[r2SCAN+U+rVV10] Tl3Co2F7 (space group C2): formation energy = -2.15 eV atom⁻¹
[DFT-r2SCAN] Hf2Ge0.75Si0.25 (space group I4/mcm), randomly mixed alloy: formation energy = -0.73 eV atom⁻¹
[DFT-r2SCAN] Sc3Se4 (space group Cmmm): formation energy = -1.96 eV atom⁻¹
[r2SCAN+rVV10] Ag0.25Cu0.75InSe2 (space group I-42d), random alloy: formation energy = -0.52 eV atom⁻¹
[r2SCAN+U] LaTi0.75Y0.25O3 (space group Pnma), randomly mixed alloy: formation energy = -3.62 eV atom⁻¹
[DFT-r2SCAN] Cu0.375Ag0.625GaS2 (space group I-42d), randomly mixed alloy: formation energy = -0.65 eV atom⁻¹
[r2SCAN+rVV10] Ba2NiPt (space group R3m): formation energy = -0.41 eV atom⁻¹
[DFT-r2SCAN] Sc2N (space group R-3m): formation energy = -1.42 eV atom⁻¹
[DFT-r2SCAN] carlfriesite (CaTe3O8): formation energy = -1.54 eV atom⁻¹
[DFT-r2SCAN] Ta5Si0.75Ge2.25 (space group I4/mcm), random alloy: formation energy = -0.48 eV atom⁻¹
[r2SCAN+rVV10] Mo0.25Nb0.75Se2 (space group R3m), random alloy: formation energy = -0.93 eV atom⁻¹
[DFT-r2SCAN] Cu2CdSiSe4 (space group Pmn21): formation energy = -0.47 eV atom⁻¹
[r2SCAN+rVV10] ZnInAlTe4 (space group I-4), random alloy: formation energy = -0.51 eV atom⁻¹
[r2SCAN+rVV10] CdSn0.5Si0.5P2 (space group I-42d), randomly mixed alloy: formation energy = -0.21 eV atom⁻¹
[DFT-r2SCAN] BaFe1.5Ir0.5P2 (space group I4/mmm), randomly mixed alloy: formation energy = -0.84 eV atom⁻¹
[r2SCAN+rVV10] SbAs3Te6 (space group P21/m): formation energy = -0.01 eV atom⁻¹